| Crystal | Case | Theory | Remark | Energy of the molecular precursor state relative to the gas-phase molecule plus the empty glass [eV] |
|---|---|---|---|---|
| H-free amorphous silicon oxycarbide with 9 at.% C (Si42C10O64 model) | reaction Si-O + H2 → Si-H + H-O of one molecule with one Si-O bond, at one 1.63 Å bond picked as typical, with the attacked Si bonded to 4 O, and the leaving O to 2 Si at an angle of 134° to the bond | r2SCAN on r2SCAN+rVV10 geometries | not checked against measurements; the glass is a bond-switching model | 0.17 |